Calculated properties

compound  symmetry  system  theory  remark  result
SmPO4  P6222  -  DFT-HSE06  4f levels left out  calculated bandgap 7.16 eV
MgBe2Se3  Cmc2_1  temperature: 300  DFT-r2SCAN  -  largest principal value of the r2SCAN BTE lattice thermal conductivity tensor at 300 K 20.79 W/mK; direction-averaged phonon thermal conductivity of the isotopically pure crystal at 300 K from the Boltzmann transport equation with r2SCAN 22.13 W/mK; four-phonon (4ph) share of scattering among the phonons responsible for heat transport at 300 K from the Peierls–Boltzmann equation in r2SCAN 6.5 %; MFP below which phonons contribute 50% of κ_lat at 300 K (r²SCAN, BTE) 178.1 nm; BTE-calculated LTC along the a axis at 300 K using r2SCAN 18.35 W/mK; component of the lattice thermal conductivity tensor along b at 300 K (DFT-r2SCAN, BTE) 20.79 W/mK